Computed values

| crystal | space group | functional | result |
|---|---|---|---|
| CaTi2O4 | I41/a | r²SCAN+U | Ti quadrupolar coupling constant CQ (absolute value) 18.2 MHz; highest ν_NQR(Ti) 3.82 MHz; main component Vzz of the EFG tensor at O -2.01 ×10²¹ V/m²; η of the EFG at O 0.81; O quadrupolar coupling constant CQ (absolute value) 1.24 MHz; highest ν_NQR(O) 0.340 MHz |
| monoclinic C₈H₁₇B₁₀NO | P2₁, No. 4 | r²SCAN+rVV10 | N quadrupolar coupling constant CQ (absolute value) 4.27 MHz; highest ν_NQR(N) 3.43 MHz |
| tetragonal EuLuPd₂ | P4/mmm, No. 123 | r2SCAN | Lu quadrupolar coupling constant CQ (absolute value) 693 MHz; highest ν_NQR(Lu) 149 MHz; main component Vzz of the EFG tensor at Pd -0.79 ×10²¹ V/m²; η of the EFG at Pd 0.00; Pd quadrupolar coupling constant CQ (absolute value) 12.5 MHz; highest ν_NQR(Pd) 3.76 MHz |
| tetragonal Li₂CaSiS₄ | I-42m, No. 121 | r2SCAN | Ca quadrupolar coupling constant CQ (absolute value) 0.622 MHz; highest ν_NQR(Ca) 0.133 MHz; main component Vzz of the EFG tensor at Si 0.41 ×10²¹ V/m²; η of the EFG at Si 0.00; main component Vzz of the EFG tensor at S 10.3 ×10²¹ V/m²; η of the EFG at S 0.34 |
| trigonal SrTaTeO₆ | P-31c, No. 163 | r2SCAN | Ta quadrupolar coupling constant CQ (absolute value) 368 MHz; highest ν_NQR(Ta) 78.9 MHz; main component Vzz of the EFG tensor at Te 0.92 ×10²¹ V/m²; η of the EFG at Te 0.00; main component Vzz of the EFG tensor at O 7.77 ×10²¹ V/m²; η of the EFG at O 0.21 |
| Ti2MoB2 | P4/mbm | r2SCAN | Mo quadrupolar coupling constant CQ (absolute value) 5.67 MHz; highest ν_NQR(Mo) 1.70 MHz; main component Vzz of the EFG tensor at B 0.62 ×10²¹ V/m²; η of the EFG at B 0.16; B quadrupolar coupling constant CQ (absolute value) 0.605 MHz; highest ν_NQR(B) 0.304 MHz |
| trigonal BaMgZnBi₂ | P3m1, No. 156 | r²SCAN+rVV10 | Mg quadrupolar coupling constant CQ (absolute value) 0.620 MHz; highest ν_NQR(Mg) 0.186 MHz; main component Vzz of the EFG tensor at Zn -0.38 ×10²¹ V/m²; η of the EFG at Zn 0.00; Zn quadrupolar coupling constant CQ (absolute value) 1.12 MHz; highest ν_NQR(Zn) 0.336 MHz |
| tetragonal Cs₂ReBrCl₅ | I4mm, No. 107 | r²SCAN+rVV10 | Re quadrupolar coupling constant CQ (absolute value) 141 MHz; highest ν_NQR(Re) 42.4 MHz; main component Vzz of the EFG tensor at Br 31.8 ×10²¹ V/m²; η of the EFG at Br 0.00; Br quadrupolar coupling constant CQ (absolute value) 237 MHz; highest ν_NQR(Br) 119 MHz |